Q: What does ωB97X-D3(BJ) give for the gas-phase transition state leading from IrCl(CO)2 and H2O to the oxidative-addition product IrH(OH)Cl(CO)2 (along the singlet reaction coordinate)?
A: The O-H distance (breaking bond) is 1.51 Å, the O-H Mayer bond order (breaking bond) is 0.29, the Ir-O distance (forming bond) is 2.02 Å, the Ir-O Mayer bond order (forming bond) is 0.67, the Ir-H distance (forming bond) is 1.60 Å and the Ir-H Mayer bond order (forming bond) is 0.71.

Q: What does ωB97X-D3(BJ) give for the transition state of the gas-phase oxidative addition RhCp(CO) + CH3OH → RhH(CH3O)Cp(CO) (along the singlet reaction coordinate)?
A: The O-H distance (breaking bond) is 1.46 Å, the O-H Mayer bond order (breaking bond) is 0.29, the Rh-O distance (forming bond) is 2.07 Å, the Rh-O Mayer bond order (forming bond) is 0.49, the Rh-H distance (forming bond) is 1.57 Å and the Rh-H Mayer bond order (forming bond) is 0.63.

Task: estimate the ωB97X-D3(BJ) result for the reactant complex of the gas-phase oxidative addition Mo(CH2CHCH2)Cp(CO) + H2O → MoH(CH2CHCH2)Cp(OH)(CO) (singlet).
Answer: O-H distance (bond that the reaction breaks) 0.97 Å, O-H Mayer bond order (bond that the reaction breaks) 0.95, Mo-O distance (bond that the reaction forms) 2.30 Å, Mo-O Mayer bond order (bond that the reaction forms) 0.33, Mo-H distance (bond that the reaction forms) 2.75 Å and Mo-H Mayer bond order (bond that the reaction forms) 0.03

Task: estimate the ωB97X-D3(BJ) result for the reactant complex of the gas-phase oxidative addition Ru(CO)4 + H2O → RuH(OH)(CO)4 (singlet).
Answer: O-H distance (bond that the reaction breaks) 0.96 Å, O-H Mayer bond order (bond that the reaction breaks) 0.98, Ru-O distance (bond that the reaction forms) 2.43 Å, Ru-O Mayer bond order (bond that the reaction forms) 0.21, Ru-H distance (bond that the reaction forms) 2.92 Å and Ru-H Mayer bond order (bond that the reaction forms) 0.00

Q: What does ωB97X-D3(BJ) give for the gas-phase adduct of CuCl with H2O preceding oxidative addition to form CuH(OH)Cl (calculated as a singlet)?
A: The O-H distance (bond that the reaction breaks) is 0.97 Å, the O-H Mayer bond order (bond that the reaction breaks) is 0.96, the Cu-O distance (bond that the reaction forms) is 1.97 Å, the Cu-O Mayer bond order (bond that the reaction forms) is 0.37, the Cu-H distance (bond that the reaction forms) is 2.53 Å and the Cu-H Mayer bond order (bond that the reaction forms) is 0.00.

Task: estimate the ωB97X-D3(BJ) result for the gas-phase oxidative addition Ir(C2H4)Cp + CH3OH → IrH(C2H4)(CH3O)Cp.
Answer: O-H distance (broken bond, in the product) 2.38 Å, O-H Mayer bond order (broken bond, in the product) 0.00, Ir-O distance (new bond in the product) 2.02 Å, Ir-O Mayer bond order (new bond in the product) 0.69, Ir-H distance (new bond in the product) 1.57 Å and Ir-H Mayer bond order (new bond in the product) 0.85

Q: What does ωB97X-D3(BJ) give for the gas-phase activation of H2O by Rh(acac) to give the oxidative addition product RhH(acac)(OH) (acac: acetylacetonate)?
A: The O-H distance (broken bond, in the product) is 2.55 Å, the O-H Mayer bond order (broken bond, in the product) is 0.00, the Rh-O distance (new bond in the product) is 1.90 Å, the Rh-O Mayer bond order (new bond in the product) is 0.93, the Rh-H distance (new bond in the product) is 1.50 Å and the Rh-H Mayer bond order (new bond in the product) is 0.98.

Task: estimate the ωB97X-D3(BJ) result for the reactant complex of the gas-phase oxidative addition Ru(Me-amd)2(CO) + H2O → RuH(Me-amd)2(OH)(CO) (singlet; Me-amd: N,N'-dimethylacetamidinate).
Answer: O-H distance (bond that the reaction breaks) 0.98 Å, O-H Mayer bond order (bond that the reaction breaks) 0.94, Ru-O distance (bond that the reaction forms) 2.24 Å, Ru-O Mayer bond order (bond that the reaction forms) 0.34, Ru-H distance (bond that the reaction forms) 2.45 Å and Ru-H Mayer bond order (bond that the reaction forms) 0.04

Q: What does ωB97X-D3(BJ) give for the gas-phase reaction SiCl3(CH2CH2CH3) + Si(O)(OSiH3)3 → SiCl3(CH2CH2CH2) + Si(OH)(OSiH3)3 (second reactant: a molecular model of a non-bridging oxygen, which is an Si-O radical; surface modeled: silica)?
A: The O-H distance (new bond in the second product) is 0.96 Å, the O-H Mayer bond order (new bond in the second product) is 0.93 and the Hirshfeld charge on the O at the reaction site in the second product is -0.31 e.

Task: estimate the ωB97X-D3(BJ) result for the reactant complex of the gas-phase oxidative addition Co(CO)2(NO) + CH3OH → CoH(CH3O)(CO)2(NO) (singlet) (remark: spin-contaminated).
Answer: O-H distance (bond that the reaction breaks) 0.96 Å, O-H Mayer bond order (bond that the reaction breaks) 0.96, Co-O distance (bond that the reaction forms) 2.17 Å, Co-O Mayer bond order (bond that the reaction forms) 0.23, Co-H distance (bond that the reaction forms) 2.61 Å and Co-H Mayer bond order (bond that the reaction forms) 0.00

Task: estimate the ωB97X-D3(BJ) result for the transition state of the gas-phase oxidative addition Ru(PhEt) + CH3OH → RuH(CH3O)(PhEt) (singlet path; PhEt: ethylbenzene).
Answer: O-H distance (breaking bond) 1.19 Å, O-H Mayer bond order (breaking bond) 0.51, Ru-O distance (forming bond) 2.16 Å, Ru-O Mayer bond order (forming bond) 0.34, Ru-H distance (forming bond) 1.74 Å and Ru-H Mayer bond order (forming bond) 0.47

Q: What does ωB97X-D3(BJ) give for the transition state of the gas-phase oxidative addition RhCp + CH3OH → RhH(CH3O)Cp (along the singlet reaction coordinate)?
A: The O-H distance (breaking bond) is 1.30 Å, the O-H Mayer bond order (breaking bond) is 0.41, the Rh-O distance (forming bond) is 2.09 Å, the Rh-O Mayer bond order (forming bond) is 0.39, the Rh-H distance (forming bond) is 1.63 Å and the Rh-H Mayer bond order (forming bond) is 0.56.

Q: What does ωB97X-D3(BJ) give for gaseous HOCl⁻ (doublet, in loosely held pieces, anion of: hypochlorous acid)?
A: The O-H distance is 1.008 Å, the O-Cl distance is 3.053 Å and the Cl-O-H angle is 0 degrees.

Q: What does ωB97X-D3(BJ) give for the gas-phase reaction Si(CH3)2(N(CH3)2)2 + Si(O)(OSiH3)3 → Si(CH2)(CH3)(N(CH3)2)2 + Si(OH)(OSiH3)3 (second reactant: a molecular model of a non-bridging oxygen, which is an Si-O radical; surface modeled: silica)?
A: The O-H distance (new bond in the second product) is 0.96 Å, the O-H Mayer bond order (new bond in the second product) is 0.93 and the Hirshfeld charge on the O at the reaction site in the second product is -0.31 e.

Q: What does ωB97X-D3(BJ) give for gaseous HOBr⁻ (doublet, in loosely held pieces, anion of: hypobromous acid)?
A: The O-H distance is 1.001 Å, the O-Br distance is 3.248 Å and the Br-O-H angle is 0 degrees.

Q: What does ωB97X-D3(BJ) give for the gas-phase reaction CH3CH2OH + Si(O)(OSiH3)3 → CH2CH2OH + Si(OH)(OSiH3)3 (second reactant: a molecular model of a non-bridging oxygen, which is an Si-O radical; surface modeled: silica)?
A: The O-H distance (new bond in the second product) is 0.96 Å, the O-H Mayer bond order (new bond in the second product) is 0.93 and the Hirshfeld charge on the O at the reaction site in the second product is -0.31 e.